Simulation summary

Mg2PbZn2Te5 (I-4m2) was studied in GGA-PBEsol, where its formation enthalpy equals -0.47 eV atom⁻¹.
When MgTiO3 (geikielite, rhombohedral, R-3) is measured, the formation enthalpy is -1573 kJ/mol (298 K). Within r²SCAN, MgTiO$_3$ (magnesium titanate) (R32) (R32-type order, 12% pairs of dissimilar atoms) is found to have a formation enthalpy of -3.10 eV atom⁻¹.
MoNi$_8$ (I4/mmm) was studied in r²SCAN (remark: doubtful: it includes the strain energy of another functional's geometry), where its formation enthalpy equals 0.00 eV atom⁻¹.
Within r2SCAN+rVV10, CoCu$_6$Pt (P$\bar{6}$m2) is found to have a formation enthalpy of 0.04 eV atom⁻¹.
Within r²SCAN, Ge$_2$InO$_7$Sc (C2) (C2-type order, 33% pairs of dissimilar atoms) is found to have a formation enthalpy of -2.33 eV atom⁻¹.
CoNi$_2$Si$_4$Ti$_2$ (P$\bar{3}$m1) was studied in r2SCAN+rVV10, where its formation enthalpy equals -0.55 eV atom⁻¹.
CFN (I4mm) was studied in rVV10, where its formation enthalpy equals -0.12 eV atom⁻¹.
Within GGA-PBEsol, Au$_4$Ca$_2$GaZn$_3$ (P$\bar{4}$m2) is found to have a formation enthalpy of -0.49 eV atom⁻¹.
C$_2$Sc (C2/m) was studied in PET-OMat-S (machine-learned potential), where its formation enthalpy equals -0.33 eV atom⁻¹.
kesterite-type Cu$_2$HgSe$_4$Sn was studied in DFT-LDA, where its formation enthalpy equals -0.25 eV atom⁻¹.
Within r²SCAN, Cd$_3$S$_2$Sn$_2$Te$_3$ (R3m) is found to have a formation enthalpy of -0.40 eV atom⁻¹.
Mg4Au3Ga (R-3m) was studied in PET-OMAD-S (machine-learned potential), where its formation enthalpy equals -0.49 eV atom⁻¹.
Ir$_2$P$_2$Y (P4/nmm) was studied in SevenNet-l3i5 (machine-learned potential), where its formation enthalpy equals -1.01 eV atom⁻¹.
CoMnNi$_2$Pt$_2$ (P2/m) was studied in BLYP (remark: doubtful: it includes the strain energy of another functional's geometry), where its formation enthalpy equals -0.04 eV atom⁻¹.
AlMo$_5$Nb$_4$ (P4/mmm) was studied in HSE (remark: doubtful: it includes the strain energy of another functional's geometry), where its formation enthalpy equals -0.11 eV atom⁻¹.
Within GGA-PBEsol, Ag$_2$InSbSe$_4$ (Cmme) is found to have a formation enthalpy of -0.24 eV atom⁻¹.
Ge$_2$O$_6$SrZn (R$\bar{3}$) was studied in SOGGA, where its formation enthalpy equals -1.99 eV atom⁻¹.
BiO$_6$Ti$_2$Y (I4mm) was studied in GGA-PBEsol, where its formation enthalpy equals -2.60 eV atom⁻¹.
MgP$_2$ (Cmce) was studied in LAK (remark: doubtful: it includes the strain energy of another functional's geometry), where its formation enthalpy equals -0.43 eV atom⁻¹.
TaZr$_5$ (P$\bar{6}$2m) was studied in HSE (remark: doubtful: it includes the strain energy of another functional's geometry), where its formation enthalpy equals 0.10 eV atom⁻¹.
Within RPA@r2SCAN, AsCo$_2$MgP (I4mm) (remark: doubtful: it includes the strain energy of another functional's geometry) is found to have a formation enthalpy of -0.35 eV atom⁻¹.
InO$_4$Sn (I$\bar{4}$m2) was studied in optB88-vdW, where its formation enthalpy equals -1.31 eV atom⁻¹.
Within HSE, CFe$_2$Ga (P$\bar{6}$m2) (remark: doubtful: it includes the strain energy of another functional's geometry) is found to have a formation enthalpy of 0.38 eV atom⁻¹.
Hf2Fe2Ir2AlGa (P-4m2) was studied in LAK (remark: doubtful: it includes the strain energy of another functional's geometry), where its formation enthalpy equals -0.59 eV atom⁻¹.
Within GGA-PBEsol, AuCu$_2$Hf$_2$In$_2$Ni (P$\bar{4}$m2) is found to have a formation enthalpy of -0.33 eV atom⁻¹.
Al$_2$GaHf$_3$Ir$_2$Pd (Amm2) was studied in GGA-PBEsol, where its formation enthalpy equals -0.87 eV atom⁻¹.
Nb$_3$Pt$_2$Ta$_3$ (Pmm2) was studied in HSE, where its formation enthalpy equals -0.51 eV atom⁻¹.
Co$_5$Sb$_2$Y$_2$ (P4/mmm) was studied in HSE (remark: doubtful: it includes the strain energy of another functional's geometry), where its formation enthalpy equals -0.20 eV atom⁻¹.
Within optB88-vdW, Al$_5$LaSr$_4$ (P4/mmm) (remark: doubtful: it includes the strain energy of another functional's geometry) is found to have a formation enthalpy of -0.25 eV atom⁻¹.
AuBi$_2$Cu$_4$Ni$_5$ (Cm) was studied in GGA-PBEsol, where its formation enthalpy equals 0.14 eV atom⁻¹.
Zn2SnSiAs4 (I-42m) was studied in r²SCAN, where its formation enthalpy equals -0.26 eV atom⁻¹.
Within PBEsol+D3(BJ), B$_2$C$_8$HgN$_8$ (P$\bar{3}$m1) (remark: doubtful: it includes the strain energy of another functional's geometry) is found to have a formation enthalpy of 0.43 eV atom⁻¹.